First-principles data

Cs5Fe2P4 (C2) by DFT (r2SCAN) (remark: the magnetic order is undecided) -> largest atomic moment 2.94 μB, magnetisation 0.00 T, size of the spin polarisation at Fermi level 0.0 %, lead of parallel spins over the best other order -214 meV per magnetic atom